FeMn₂O₆Ta (R3) by r2SCAN+U => magnetic moment per atom 0.0 μ_B/atom
P₄Sr₃ (Fdd2) by r2SCAN+rVV10 => average partial charge on strontium by Bader partitioning 1.42 e, average partial charge on phosphorus by Bader partitioning -1.07 e
Al₆Ca₄O₁₂Po (I4̄3m) by r2SCAN => V/N 17 A^3/atom
Bi₂InRb₃ (Ibam) by r2SCAN+rVV10 shifted to the HSE06 gap => calculated absorption onset relative to the band gap 0.17 eV, E_onset (direct absorption, α = 10/μm) 1.46 eV, α_dir(589 nm) 19 per μm, limiting efficiency of a 0.5-micrometre-thick solar cell based on the direct absorption spectrum 18.0 %
cubic antiperovskite BrORb₃ by r2SCAN+rVV10 => electron occupation of the 4p subshell per rubidium atom 6.0, centroid of the occupied Rb 4p PDOS (E_VBM = 0) -11.82 eV, electron occupation of the 2p subshell per oxygen atom 5.4, centroid of the occupied O 2p PDOS (E_VBM = 0) -0.61 eV, electron occupation of the 4p subshell per bromine atom 5.7, centroid of the occupied Br 4p PDOS (E_VBM = 0) -4.37 eV
Cs₃Ga₄In₅ (I4̄m2) by r2SCAN shifted to the HSE06 gap => RI (long-wavelength limit) 4.91, high-frequency dielectric constant ε∞ 24.1, refractive index at 589 nm 4.43, Δn (long-wavelength limit) 0.409, birefringence at 589 nm 1.084, E_onset (direct absorption, α = 1/μm) 0.67 eV
AgCuPd₄ (P4/mmm) by r2SCAN => C_abs/V of a small sphere in water (400–700 nm) 20 μm²/μm³, C_abs/V of a small sphere in water (700–1350 nm) 4.2 μm²/μm³
Al₃Ca₃Ge₂Ni (P6̄2m) by r2SCAN => Vzz at the Ca nucleus -0.77 ×10²¹ V/m², EFG asymmetry (Ca) 0.30, absolute value of the nuclear quadrupole coupling constant of calcium 0.760 MHz, Ca NQR frequency ν_NQR (highest line) 0.161 MHz, Vzz at the Ni nucleus 3.23 ×10²¹ V/m², EFG asymmetry (Ni) 0.00
AgNi₂O₆Te (P1) by r2SCAN+U => single-crystal elastic constant C44 41.1 GPa, single-crystal elastic constant C55 52.8 GPa, single-crystal elastic constant C66 59.5 GPa, single-crystal elastic constant C14 3.9 GPa, single-crystal elastic constant C15 -8.5 GPa, single-crystal elastic constant C16 12.5 GPa
SbScTe (Pnma) by r2SCAN+rVV10 => electron occupation of the 3d subshell per scandium atom 1.9, centroid of the occupied Sc 3d PDOS (E_VBM = 0) -2.48 eV, electron occupation of the 5s subshell per antimony atom 1.7, centroid of the occupied Sb 5s PDOS (E_VBM = 0) -9.60 eV, electron occupation of the 5p subshell per antimony atom 3.4, centroid of the occupied Sb 5p PDOS (E_VBM = 0) -3.49 eV
FeMnO₅Y (Pbam) by r2SCAN => average spin moment per Mn atom including induced moments 2.83 μ_B, average spin moment per Fe atom including induced moments 4.82 μ_B
La2MnPt3Si4 (P-4m2) by r2SCAN => magnetic moment per atom 0.0 μ_B/atom
CrFe3Rh6 (P21/m) by r2SCAN => average Bader volume per Cr atom 9.9 Å^3, average Bader volume per Fe atom 10.4 Å^3, average Bader volume per Rh atom 15.6 Å^3
CsF₆LiRu (P312) by r2SCAN + SOC => magnetocrystalline anisotropy constant -7.24 MJ/m³, MCA energy -7.2 meV per magnetic atom, μ₀M_spin 0.15 T
Bi₂CaNbO₈ (Cmmm) by r2SCAN => Vzz at the Ca nucleus 4.03 ×10²¹ V/m², EFG asymmetry (Ca) 0.33, absolute value of the nuclear quadrupole coupling constant of calcium 3.98 MHz, Ca NQR frequency ν_NQR (highest line) 0.843 MHz, Vzz at the Bi nucleus 16.5 ×10²¹ V/m², EFG asymmetry (Bi) 0.65
Bi₂Hf (I4/mcm) by r2SCAN+rVV10 => reflectance at 450 nm 56 %, reflectance at 550 nm 59 %, reflectance at 633 nm 56 %, reflectance at 650 nm 55 %